Calculated properties

At the DFT-r2SCAN level, Sc5Au2Sb (space group I4/mcm) shows an average energy of a set of vacancies of 1.73 eV.
At the DFT-HSE06 level, RbLiZn2O3 (space group P42/mnm) shows a calculated minimum direct energy gap of 3.65 eV and a calculated energy gap including spin-orbit interaction of 3.65 eV.
At the DFT-r2SCAN level, Ba2Ge3 (space group Cmcm) shows a V/N of 30.1 Å³ per atom.
At the DFT-r2SCAN level, zinc telluride (space group F-43m) shows a ΔH_f of -0.57 eV/atom. As measured, it has a formation enthalpy of -120 kJ/mol (zincblende (B3), 298 K).
At the DFT-r2SCAN level, CaYPd6 (space group P4/mmm) shows a total magnetic moment per atom of 0.00 μB/atom.
According to DFT-HSE06, Ag3BiTe3 (space group R-3) has a hole Fermi surface complexity factor (HSE06) of 6.7, a hole mass m_h along the lowest-mass direction with the HSE06 hybrid functional of 0.52 m_e, a largest principal hole effective mass (HSE06) of 0.80 m_e, a smallest HSE06 direct gap between the top two valence bands near the band edge of 0.08 eV, an assured hole complexity factor calculated with the HSE06 hybrid functional of 1.3 and an assured hole density-of-states effective mass (HSE06) of 0.48 m_e.
According to r2SCAN+U, ordered Na0.25Li5.75MnCl8 (space group C2/m) has a ΔH_f of -1.97 eV/atom.
At the DFT-HSE06 level, Rb2ZrTe3O12 (space group R-3m) shows a calculated E_g of 3.55 eV.
According to DFT-r2SCAN, BaNi2Al3 (space group Cmcm) has a modulus of rigidity of 52 GPa and a Young's modulus of 130 GPa.
At the r2SCAN+rVV10 level, Ti2Ge (space group P63/mmc) shows a ΔH_f of -0.63 eV/atom.
At the RPA, on RPBE's structures level, the (100) facet of rock salt scandium monoantimonide (space group Fm-3m) shows an E_ads^RPA(OH) of -0.40 eV.
According to revTPSS, ThAg2Cd (space group Fm-3m) has a V/N of 21.9 Å³ per atom.
At the DD-RSH-CAM with spin-orbit coupling level, YWN3 (space group C2/c) shows an offset of the lowest direct gap above the band gap calculated with DD-RSH-CAM of 0.16 eV.
According to r2SCAN+rVV10, BaTl2Sb (space group P4/mmm) has a calculated E_g of 0.00 eV.
At the DFT-r2SCAN level, Ir2Ge3 (space group R-3c) shows a ΔH_f of -0.24 eV/atom.
At the DFT-r2SCAN level, schreibersite (Fe2NiP) shows a total magnetic moment per atom of 1.20 μB/atom.
At the RPA, on RPBE's structures level, the (010) facet of Y2AuS (space group Cmcm) (sites: 1) shows an E_ads(S) from the RPA of -1.25 eV.
At the RPBE level, the (111) facet of L12 Pt3In (space group Pm-3m) shows a DFT-RPBE adsorption energy E_ads of H of -0.46 eV, a DFT-RPBE CH3 adsorption energy of 0.79 eV and a RPBE-calculated ΔE_ads(H) − ΔE_ads(CH3) of -1.25 eV.
According to DFT-r2SCAN, a neutral O vacancy in CrIrO4 (space group Cmmm) (O-rich) has a ΔE_f of 3.73 eV.
At the DFT-HSE06 level, ordered Mg0.5Hg0.5SiP2 (space group I-4) shows a total magnetic moment per atom of 0.00 μB/atom.
At the r2SCAN+rVV10 level, Ba4SnS5 (space group I4/m) shows a V/N of 31.0 Å³ per atom.
According to DFT-r2SCAN, ThHg2 (space group P63/mmc) has a D_calc of 13.55 g/cm^3, a formation energy ΔE_cp relative to the most competing phases of -57 meV atom⁻¹, a cohesive energy of 2.65 eV/atom and a density of states at the Fermi level of 0.26 per eV per atom.
At the DFT-r2SCAN level, Zr4In2N (space group I41/amd) shows a D_calc of 7.38 g/cm^3, a formation energy ΔE_cp relative to the most competing phases of 52 meV atom⁻¹, a cohesive energy of 5.45 eV/atom and a density of states at the Fermi level of 0.42 per eV per atom.
At the DFT-r2SCAN level, Mn4FeGe (space group Cm) shows a total magnetic moment per atom of 0.00 μB/atom.